DFT results

When an added N atom (bonded to 2 H at 1.01 Å and 1 Si at 1.71 Å; 2.7 Å into the amorphous SiO2 from the interface) at a Si dangling bond (backed by three O) with added NH2 (charge 0; 2.7 Å into the amorphous SiO2 from the interface) in a stack of SiO2 on Si(001) is calculated with HSE06 ΔSCF (remark: atoms' shifts narrowly missed their lab check; one small model of the interface), the N 1s core-level binding energy referenced to the Si VBM, calibrated against one measured line is 398.61 eV.
When an N atom (in C6H18N3Si; bonded to 2 C and Si; N-C 1.47 to 1.48 Å, N-Si 1.79 Å) of reacted SiH(NMe2)3 (split into C6H18N3Si (on Si) and H (on Ni)) on bare NiSi(010), in the setting Pnma, whose b is the shortest axis (coverage 0.89 per nm²) is calculated with PBEsol ΔSCF on r2SCAN+rVV10 geometries (remark: its lab check passed, but had no case like this; the thin slab distorts; the surface is metastable, as it has a lower form; other products may be lower), the N 1s BE (vs. E$_{F}$, one-point calibration to experiment) is 399.50 eV.
When an N atom (bonded to 3 C) of gaseous 2-dimethylaminoethanol (Hdmae) (isolated molecule) is calculated with RPBE ΔSCF on r2SCAN+rVV10 geometries, the vacuum-referenced N 1s core-level binding energy calibrated against one experimental peak is 404.97 eV and the XPS chemical shift of N 1s vs. N bonded to 3 H in NH$_{3}$(g) is -0.55 eV.
When a surface N atom (bonded to H and Si, and to Hf of the adsorbate; accepting an H bond from N; 0.1 Å above the adsorbate-free surface's top heavy atom) beside the adsorbed product of the step N-H* + Hf(OtBu)4 → N-Hf(OtBu)3* + tBuOH on β-Si$_{3}$N$_{4}$ (0001) with surface densities of 6.0 nm⁻² for NH$_{2}$ and 6.0 nm⁻² for NH (coverage = 0.67/nm2) is calculated with r2SCAN ΔSCF on r2SCAN+rVV10 geometries (remark: its lab check passed, but had no case like this; the product may have lower forms), the N 1s XPS binding energy referred to the vacuum level of the surface before adsorption and calibrated to a single measured peak is 400.46 eV, the N 1s BE shift from the substrate signal is 0.04 eV, the initial-state component of the N 1s binding energy shift with respect to the substrate line is -0.02 eV and the final-state contribution to the N 1s core-level shift relative to the substrate peak is 0.06 eV.